Computed values

When tetragonal MoFeRh14 in P4/mmm is calculated with r²SCAN, the average atomic basin volume of molybdenum from Bader analysis is 12.3 Å³, the average atomic basin volume of iron from Bader analysis is 9.9 Å³ and the average atomic basin volume of rhodium from Bader analysis is 14.1 Å³. We ran r2SCAN+rVV10 shifted to the HSE06 gap on monoclinic ordered Mg0.5Hg0.5Se in C2/m and found that its refractive index along the b axis at 589 nm is 2.69, its n (λ = 589 nm, E at 30° to a) is 2.74 and its refractive index at 589 nm at 25° to the c axis is 3.62. We ran r²SCAN on orthorhombic Sc5NbRu6 in Immm and found that its reflectivity for light of wavelength 450 nm is 47 %, its reflectivity for light of wavelength 550 nm is 48 %, its reflectivity for light of wavelength 633 nm is 48 % and its reflectivity for light of wavelength 650 nm is 47 %. We ran r²SCAN on orthorhombic Cu3Te2S in Cmcm and found that its volume-normalised absorption cross-section of a small spherical particle in water over 400–700 nm is 16 μm²/μm³ and its volume-normalised absorption cross-section of a small spherical particle in water over 700–1350 nm is 14 μm²/μm³. We ran HSE06 on monoclinic Na2CrCl4 in P2_1/c and found that its theoretical E_g is 3.48 eV. When trigonal LiCuCdF6 in P-31c is calculated with r²SCAN, the E_f is -2.31 eV/atom. We ran r²SCAN on monoclinic MgAu2F8 in P2_1/c and found that its C44 is 18.8 GPa, its C55 is 34.8 GPa, its C66 is 8.3 GPa, its C15 is -0.8 GPa, its C25 is -1.9 GPa and its C35 is 8.1 GPa. When tetragonal Ba2HfVO6 in I4/mmm is calculated with r2SCAN+U, the n-type DOS effective mass is 2.1 m_0, the effective density of states at the conduction band edge at 300 K is 7.7e+19 per cm³, the energy separation to the next conduction band of the same spin is 0.13 eV, the effective mass of holes is 5.0 m_0, the density-of-states mass m_d* for holes is 5.1 m_0 and the N_v at 300 K is 2.9e+20 per cm³. When hexagonal Ni6ZnSb in P-6m2 is calculated with r²SCAN, the number of electrons in occupied 3d states per Ni atom is 8.9, the nickel 3d band centre (filled states only, Fermi level at zero) is -1.90 eV, the number of electrons in occupied 3d states per Zn atom is 10, the zinc 3d band centre (filled states only, Fermi level at zero) is -7.21 eV, the number of electrons in occupied 5s states per Sb atom is 1.6 and the antimony 5s band centre (filled states only, Fermi level at zero) is -11.18 eV. When LaHSe in P63/mmc is calculated with r2SCAN shifted to the HSE06 gap, the n_∞ is 2.62, the ε_∞ is 6.89, the real refractive index (589 nm) is 2.80, the static electronic birefringence is 0.017, the Δn at 589 nm is 0.016 and the ν_d is 12. We ran r²SCAN on orthorhombic NiSnGe in Pnma and found that its number of electrons in occupied 4s states per Ge atom is 1.5, its germanium 4s band centre (filled states only, Fermi level at zero) is -8.69 eV, its number of electrons in occupied 4p states per Ge atom is 2.7 and its germanium 4p band centre (filled states only, Fermi level at zero) is -4.03 eV. We ran r²SCAN on K3MgPu2O9 in P-3m1 and found that its total spin moment (SOC included) is 0.90 μB per formula unit.